Computed values

cubic AlSb, uniaxial [110] strain of +1.6% | PBE | strain energy: 1.662 meV/atom | uniaxial stress (tension positive): 1.183 GPa